ScIn2Ga2N5 (space group R3m) by MACE-MPA-0 (machine-learned potential) => lowest optical phonon at the zone centre (negative if imaginary) 41.94 cm⁻¹
TiTaAlC (space group P-6m2) by HSEsol => density of states within about 0.2 eV of the Fermi level 0.258 states/eV per atom
ordered In2Si0.5Ge1.5O7 (space group P1) by optB88-vdW (remark: doubtful: it includes the strain energy of another functional's geometry) => energy of mixing from In2Si2O7 and In2Ge2O7 in the P21/c structure 3.943 meV/atom
ordered ZnS0.5Se0.25Te0.25 (space group I-42m) by DFT-HSE06 => calculated smallest direct gap 2.353 eV